First-principles data

formula & symmetry & method & result \\
\hline
hexagonal B5GaN6 & #189 & PET-OMAD-S+D3(BJ) (machine-learned potential) & GH 67.04 GPa; Young's modulus E in the Hill approximation 171.3 GPa; stiffness matrix element C11 738.7 GPa; stiffness matrix element C12 276.2 GPa; stiffness matrix element C13 2.18 GPa; stiffness matrix element C33 28.20 GPa \\
orthorhombic CuPdSn8 & #21 & MACE-MPA-0 (machine-learned potential) & GH 12.28 GPa; Young's modulus E in the Hill approximation 34.12 GPa \\
monoclinic AsCaO6V & #8 & PET-OMat-S (machine-learned potential) & GH 26.16 GPa; Young's modulus E in the Hill approximation 63.44 GPa; Poisson's ratio (Hill) 0.213; speed of sound (longitudinal, polycrystalline) 4.774 km/s; aggregate shear-wave velocity VS 2.884 km/s; Debye temperature from elastic constants 381.8 K \\
marcasite-type As2Ru & - & GGA-PBEsol & GH 114.9 GPa; Young's modulus E in the Hill approximation 281.4 GPa; Poisson's ratio (Hill) 0.224; speed of sound (longitudinal, polycrystalline) 6.209 km/s; aggregate shear-wave velocity VS 3.703 km/s \\